When the Co_4 cluster on the clean wurtzite ZnO(10-10) surface (lowest-energy geometry found, no chemical reaction with the support) is calculated with r2SCAN+rVV10 (remark: this method missed its lab check; rests on an intact structure that is metastable against reacting with the surface; the flat form isn't level; the reference is hcp Co, though this method puts fcc lower), the ΔE per atom relative to bulk metal is 1.72 eV.